Simulation summary

We ran ωB97M-V//PBE0-D3(BJ) on the gas-phase reaction Al(hfac)3 → Al(hfac)2 + hfac (hfac: hexafluoroacetylacetonato) (remark: not checked against measurements; the program warned about an electronic state) and found that its bond dissociation enthalpy at 298 K is 461.6 kJ/mol, its Gibbs energy of reaction at 298 K and 1 bar is 394 kJ/mol, its Gibbs energy of reaction at 500 K and 1 bar is 345 kJ/mol and its Gibbs energy of reaction at 700 K and 1 bar is 296 kJ/mol. When an In atom (bonded to 6 O; 2.95 Å from the defect) at interstitial H (charge -1; as a hydroxyl; nearest metals Zn at 2.3 Å, Ga at 2.4 Å, Zn at 2.9 Å, In at 2.9 Å and Ga at 3.0 Å) in non-crystalline In–Ga–Zn oxide with [In]:[Ga]:[Zn] = 1:2:1 is calculated with LAK on r2SCAN geometries (remark: such values missed their lab check, which had only other elements; a learned potential made the glass; metals trap two of the electrons, and in HSE06 such forms are almost never as stable as charge +1; includes a lasting rearrangement of the glass), the quadrupole coupling C_Q of ¹¹⁵In is -163 MHz. We ran PBEsol on HSE06 geometries on a nearest-neighbor V(Si)–As(Si) pair in quartz (SiO2) (space group P3_221, no. 154) (charge 0, spin 1/2, about C1 symmetry, nucleus: Si with 4 O at 1.60 to 1.61 Å, 4.13 Å from the atom with the most spin) and found that its net spin on the atom (in its Voronoi cell) is 0.000 electrons. When a Si atom (in CH3Cl2Si; bonded to C and 2 Cl, and to O of the surface) of reacted SiMeCl3 (split into CH3Cl2Si (on O) and Cl (with no bond to the surface)) on amorphous Al2O3 surface with OH at an areal density of 7.2 nm⁻² (at a coverage of 0.90/nm²) is calculated with r2SCAN+rVV10 (remark: one small patch, and a learned potential made the glass; the surface is metastable, as it has a lower form; other products may be lower), the bond length Si-C is 1.84 Å, the shortest bond length Si-Cl is 2.05 Å, the longest bond length Si-Cl is 2.07 Å, the bond length Si-O (to the surface) is 1.61 Å and the height above the adsorbate-free surface's top heavy atom is 1.0 Å. We ran LAK + Landauer transport on the a fault with a vector of about [0.44 -0.38 0.5], which began as the Ni-rich antiphase boundary on (2 1 0) with displacement vector 1/2[1 -1 1] in CsCl-type NiAl (remark: the same calculation in r2SCAN missed its lab check on pure metals' clean boundaries; it slid to another displacement vector as it relaxed) and found that its specific resistance is 0.398 fΩ m², its mean electron reflection probability is 28.7 % and its Landauer conductance per area is 0.7220 ×10¹⁵ S/m². We ran HSE06 on an O vacancy–F complex near the amorphous Al2O3/bixbyite In2O3(001) interface (in the amorphous Al2O3, 5.2 Å away from interface 1) (remark: one site in one model; the defect moves or rebonds away from this site; includes a wider rearrangement of the stack; not checked against measurements) and found that its binding energy (positive if bound) relative to interstitial F 5.2 Å into the amorphous Al2O3 (Fermi level at the CBM of bixbyite In2O3) is 3.69 eV. We ran r2SCAN with an RPA correction on the single Shockley stacking fault (4,2) on (0001) in SiC (space group P63mc) (6H polytype, Zhdanov numbers counted towards the Si face) and found that its fault energy is 1.5 mJ/m². When the Sb(In) defect in ZnInGaO4 (space group R3m, no. 160) (ordered structure, +2 charge state) is calculated with PBEsol, the distance from Sb to O (the 5 nearest O) is 2.03 Å, the stretching force constant between Sb and O (the 5 nearest O) is 8.2 eV/Å², the distance from Sb to O (the 6th nearest O) is 2.04 Å and the stretching force constant between Sb and O (the 6th nearest O) is 7.7 eV/Å². We ran ωB97M-V//ωB97X-D3(BJ) on the reactant complex of the gas-phase reaction Hf(CH3)2Cp2 + Si(O)(OSiH3)2 → Hf(OSi(CH3)(OSiH3)2)(CH3)Cp2 (singlet; second reactant: a molecular model of a silanone, which is an Si=O; surface modeled: silica) (remark: not checked against measurements) and found that its enthalpy at 298 K relative to the separated reactants is -90.5 kJ/mol. When a C atom (in C7H6O; bonded to H and 2 C; one of 5 alike) of reacted benzaldehyde (inserted into a surface Si-Si bond) on Si(100)-(2×1) with one OH and one H coadsorbed on each dimer in a non-alternating arrangement along the row (at a coverage of 0.85/nm²) is calculated with r2SCAN ΔSCF on r2SCAN+rVV10 geometries (remark: not checked against measurements; other products may be lower), the core-level C 1s binding-energy shift (relative to C bonded to H and 2 C in gaseous benzaldehyde, 1.38 and 1.39 Å from its heavy neighbours) is -1.73 eV, the initial-state part of the C 1s shift (relative to C bonded to H and 2 C in gaseous benzaldehyde, 1.38 and 1.39 Å from its heavy neighbours) is -0.51 eV and the final-state (screening) part of the C 1s shift (relative to C bonded to H and 2 C in gaseous benzaldehyde, 1.38 and 1.39 Å from its heavy neighbours) is -1.22 eV. We ran r2SCAN+rVV10 on a freestanding (111)-oriented film of R3-phase HfO2 (5 cation layers thick) (indexed on a 5.1 × 5.1 × 5.1 Å cell, at -1.5% biaxial strain, bare, faces named by its polarization as cut) (remark: not checked against measurements; the film left that phase as it relaxed, and what it became depends on the search) and found that its mean cation Bader charge in cation layer 1 (counted from the polarization's positive face) is 2.67 e, its mean cation Bader charge in cation layer 2 (counted from the polarization's positive face) is 2.68 e, its mean cation Bader charge in cation layer 3 (counted from the polarization's positive face) is 2.68 e, its mean cation Bader charge in cation layer 4 (counted from the polarization's positive face) is 2.68 e and its mean cation Bader charge in cation layer 5 (counted from the polarization's positive face) is 2.67 e. We ran r2SCAN+rVV10 on the reaction [C4H7O]* + Mo(PhEt)2 → [C4H7O]Mo(PhEt)* + PhEt (Mo(PhEt)2 = bis(ethylbenzene)molybdenum) at a full inhibitor layer of butanal (bound by butanal → C4H7O* + ½ H2; 5.6 per nm²), less one molecule per cell, on TiN (100), bare (1.78 nm² surface unit cell) (remark: not checked against measurements; from a constrained structure, not a true saddle; the true top may be higher) and found that its transition-state energy (relative to the separated reactants) is 0.53 eV and its activation barrier (from the adsorbed state) is 1.45 eV. When a 5-atom Fe cluster on monolayer WSe2 (unreacted with the surface) is calculated with rev-vdW-DF2 (remark: the same calculation in r2SCAN+rVV10 missed its lab check), the energy of the heaped or upright form less the flat-lying form is -0.98 eV. When N on O's site in amorphous In2O3 (at an O site originally bonded to In at 2.12 Å, In at 2.15 Å, In at 2.17 Å, In at 2.47 Å) is calculated with DD-PBE0 (remark: a learned potential made the glass; not checked against measurements, and a related check on crystals missed; a single hole may be bound too weakly; one site in one model; includes a lasting rearrangement of the glass), the transition level below conduction band (+1/0) is 0.12 eV and the transition level above valence band (+1/0) is 2.54 eV. When Mo(NH)(PF3)2 on Mo/N-terminated β-Mo2N(001) is calculated with rev-vdW-DF2, the longest F-P bond length within the adsorbate is 1.77 Å and the Mo-N bond length within the adsorbate is 2.08 Å. We ran CCSD(T)//ωB97X-D3(BJ) on the gas-phase dissociative ionization e⁻ + RhMeF → RhF⁺ + CH3 + 2 e⁻ (remark: not checked against measurements) and found that its thermochemical threshold energy at 0 K is 11.36 eV. When surface decomposition of SiF2I2* to SiF2I* + I* on the Si termination of NbSi2(10-12) is calculated with harmonic transition-state theory on rev-vdW-DF2 (remark: this method missed its lab check on barriers; the saddle is mainly another motion than the bond's breaking), the log10 of the forward rate constant in s⁻¹ (200 °C) is 11.1, the log10 of the forward rate constant in s⁻¹ (300 °C) is 11.4, the log10 of the forward rate constant in s⁻¹ (400 °C) is 11.5, the log10 of the backward rate constant in s⁻¹ (300 °C, per site at unit coverages) is -3.0 and the log10 of the reaction probability per collision from the gas (300 °C) is -1.2. We ran RPBE//r2SCAN+rVV10 on the reaction H2(g) + F* → H* + HF(g) (exchange with a surface group; the two bonds swap partners) at a surface Ge atom on Ge(111) surface covered with adsorbed fluorine (surface cell area 1.25 nm²) (remark: not checked against measurements; a state may be no true minimum) and found that its reaction energy (from the separated reactants to the adsorbed products, before desorption) is 0.15 eV and its desorption energy of the gaseous product is -0.10 eV. We ran r2SCAN+rVV10 on one H2 molecule in organosilicate glass (SiCOH) with CH2 as a quarter of its bridges (modelled as Si32C16O48H32) (at one cell's bottleneck, in a ring of 8 Si, 2 C and 6 O atoms, centred 1.54 Å from the nearest atom of the undisturbed glass, closest contact H to H 2.17 Å) (remark: the glass is a bond-switching model; the top is approximate, as no saddle converged) and found that its length of the hop over the barrier is 8.3 Å, its largest net move of an atom of the glass in the hop over the barrier is 0.0 Å, its barrier of that single hop from its shallower side (at coarser settings) is 0.33 eV and its barrier of that single hop from its deeper side (at coarser settings) is 0.36 eV. When AlAs (space group F-43m) (in tension along [110], other stresses relaxed) is calculated with PBEsol (remark: the same calculation in r2SCAN missed its lab check), the ideal tensile strength (first peak of the true stress) is 12.3 GPa. When the reaction Al(CH3)3F* → Al(CH3)2F* + CH3* on Al-terminated Al3Ti(110) is calculated with RPBE//rev-vdW-DF2 (remark: this method puts whole depositions too far uphill), the reaction energy (each species adsorbed separately) is -0.20 eV. When the reaction RuH2F(g) + e⁻ → RuHF⁻(g) + H(g) is calculated with CCSD(T)//ωB97X-D3(BJ) (remark: not checked against measurements; a species has a lower, rearranged form), the thermochemical threshold energy at 0 K is 0.38 eV. We ran transition-state theory with Eckart tunneling on ωB97M-V//ωB97X-D3(BJ) on the gas-phase abstraction Si(CH3)3(N(CH3)2) + OH → Si(CH2)(CH3)2(N(CH3)2) + H2O and found that its log10 of the rate constant in cm³ molecule⁻¹ s⁻¹ (100 °C, high-pressure limit) is -13.2, its log10 of the rate constant in cm³ molecule⁻¹ s⁻¹ (200 °C, high-pressure limit) is -13.2, its log10 of the rate constant in cm³ molecule⁻¹ s⁻¹ (300 °C, high-pressure limit) is -13.2 and its log10 of the rate constant in cm³ molecule⁻¹ s⁻¹ (400 °C, high-pressure limit) is -13.2. We ran HSE06 on O_Se in free-standing monolayer 1T-ZrSe2 (remark: such sites, shapes and spins missed their lab check) and found that its net spin moment (charge 0) is 0.0 μB, its distance from the O atom to its nearest neighbour, Zr (charge 0) is 2.11 Å and its Bader charge of the O atom (charge 0) is -1.34 e.